First-principles data

Q: What does PET-OMAD-S (machine-learned potential) give for Ti3Rh (space group Cmcm)?
A: The ΔH_f is -0.46 eV atom⁻¹.

Q: What does r2SCAN give for SnCr4Nb4 (space group Imm2) (remark: doubtful: the reference from which the result counts may be unsound)?
A: The ΔH_f is 0.23 eV atom⁻¹.